Simulation summary

4H-SiC in P63mc, interstitial N, 4H polytype, neutral, 1 unpaired electron, 1e20 defects/cm³ by PBEsol (partly with r2SCAN force constants) + T-matrix and Boltzmann transport (remark: the same calculation in r2SCAN missed its lab check; leaves out scattering by the defect's spin or reorientation; from a small supercell, whose images affect the defect strongly) → mean phonon-defect scattering rate (2 THz) 0.45 ns⁻¹, mean phonon-defect scattering rate (3 THz) 3.3 ns⁻¹, mean phonon-defect scattering rate (4 THz) 21 ns⁻¹, mean phonon-defect scattering rate (6 THz) 170 ns⁻¹, mean phonon-defect scattering rate (8 THz) 110 ns⁻¹, mean phonon-defect scattering rate (12 THz) 67 ns⁻¹